{"compound": "Σ7 (321) symmetric tilt boundary about [-111] in CsCl-type NiAl with copper in place of aluminum", "system": "solute coverage 3.26 atoms/nm²", "method": "r2SCAN meta-GGA", "d_min(Cu-Ni) [angstrom]": 2.42, "d_min(Cu-Al) [angstrom]": 2.49, "Bader charge on the copper solute [e]": -0.39, "grain boundary expansion relative to the clean boundary, measured along the boundary normal [angstrom]": -0.10}